DFT results

* rearranged form of amorphous Si3N4 with NH2 and NH, one impact of a neutral 50 eV Ar atom, incident at 75° from the normal, on a line that passes 0.93 Å from H 0.8 Å below the top and 1.55 Å from N 1.4 Å below the top, slab at 0 K, at the moment of the greatest force on the projectile: r²SCAN molecular dynamics (remark: one trajectory, not a mean; a learned potential made the glass) force on the projectile 14.7 eV/Å, distance from the projectile to the nearest H atom 1.72 Å, depth of the projectile (below the host's highest atom, negative above it) -0.23 Å, kinetic energy of the projectile 42.25 eV
* bare Ru(0001) surface, one impact of a neutral 35 eV Ar atom, normal impact on a slab at 0 K, aimed 0.1 Å away from the topmost Ru, with a top Ru atom 0.10 Å off the incident axis and another Ru, 2.0 Å deep, 1.48 Å off it, taken when the force acting on the projectile is strongest: r²SCAN molecular dynamics (remark: one trajectory, not a mean) force on the projectile 99.2 eV/Å, distance from the projectile to the nearest Ru atom 1.40 Å, depth of the projectile (below the host's highest atom, negative above it) -1.29 Å, kinetic energy of the projectile 1.35 eV
* GaN(0001) with 0.75 ML Cl (three per four top-layer Ga atoms), one impact of a neutral 35 eV Ar atom, normal-incidence trajectory, lateral offset 1.42 Å from Cl (1.8 Å above top) and 0.16 Å from Ga (0.1 Å below top), T = 0 K, evaluated when the force on the projectile is greatest: r²SCAN molecular dynamics (remark: one trajectory, not a mean) force on the projectile 27.2 eV/Å, distance from the projectile to the nearest Ga atom 1.65 Å, depth of the projectile (below the host's highest atom, negative above it) -1.13 Å
* amorphous SiO₂ with Si-CH₃ at a density of 4.1 nm⁻², one impact of a neutral 15 eV Ar atom, incident along the normal, on a line that passes 0.98 Å from H 1.2 Å above the top and 1.54 Å from H 1.4 Å above the top, slab at 0 K, at the moment of the greatest force on the projectile: r²SCAN molecular dynamics (remark: one trajectory, not a mean; a learned potential made the glass) force on the projectile 7.4 eV/Å, distance from the projectile to the nearest H atom 1.98 Å, depth of the projectile (below the host's highest atom, negative above it) -1.69 Å
* rearranged form of amorphous Al2O3 with F, one impact of a neutral 5 eV H atom, incident along the normal, on a line that passes 1.32 Å from F 0.7 Å above the top and 1.45 Å from Al 0.5 Å below the top, slab at 0 K, at the moment of the greatest force on the projectile: r²SCAN molecular dynamics (remark: one trajectory, not a mean; a learned potential made the glass) force on the projectile 7.1 eV/Å, distance from the projectile to the nearest O atom 0.90 Å, depth of the projectile (below the host's highest atom, negative above it) 0.59 Å, kinetic energy of the projectile 2.17 eV
* monolayer WS₂, one impact of a neutral 25 eV H atom, incidence along the surface normal, lateral distance 0.49 Å to an S at the top and 1.42 Å to a W 1.6 Å below the top, slab temperature 0 K, at peak projectile force: r²SCAN molecular dynamics (remark: the pseudopotentials make the closest collision's repulsion too low; one trajectory, not a mean) force on the projectile 120.7 eV/Å, distance from the projectile to the nearest S atom 0.68 Å, depth of the projectile (below the host's highest atom, negative above it) -0.01 Å, kinetic energy of the projectile 0.30 eV
* monolayer WSe₂, one impact of a neutral 25 eV H atom, incident along the normal, aimed at a point 0.1 Å from the highest W atom, on a line that passes 1.84 Å from Se at the top and 1.87 Å from Se at the top, slab at 0 K, at the moment of the greatest force on the projectile: r²SCAN molecular dynamics (remark: one trajectory, not a mean) force on the projectile 117.4 eV/Å, distance from the projectile to the nearest W atom 0.82 Å, depth of the projectile (below the host's highest atom, negative above it) 0.85 Å, kinetic energy of the projectile 0.47 eV